compound & symmetry & system & theory & remark & result \\
\hline
(100)-oriented β-ZrF4 surface & - & reaction Zr(HCOO)2* + F* + HCOOH(g) → Zr(HCOO)3* + HF(g) at a top Zr atom (originally bonded to 6 F), 1.54 nm² cell & RPBE//r2SCAN+rVV10 & not checked against measurements & reaction energy of the ligand's uptake 0.31 eV \\
4H-SiC & P63mc & B on Si's site next to interstitial C, 4H polytype, charge 0, Cs symmetry, local vibrational mode: the highest of 5, shared by the defect's B and C & RPBE at r2SCAN's lattice & - & harmonic wavenumber 1359 cm-1 \\
RuCpEt(CO)2 adsorbed on Si0.5Ge0.5(100)-(2×1), with one H on each dimer atom & - & coverage 0.82 per nm², intact & RPBE-D3//r2SCAN+rVV10 & not checked against measurements; one random arrangement of the alloy & adsorption energy (negative if bound) -0.49 eV \\
α-cristobalite SiO2(101) with 4.9 F per nm² & - & etch step (*O)3SiF + H2O(g) → (*O)2SiF(OH) + *OH (H2O breaking the Si-O back bond), 1.63 nm² cell & r2SCAN+rVV10 & - & highest occupied level of the slab (before the step, relative to vacuum) -9.39 eV; lowest unoccupied level of the slab (before the step, relative to vacuum) -2.33 eV; change in the cell's outward dipole (at the transition state, from the surface before the step) 0.52 e Å \\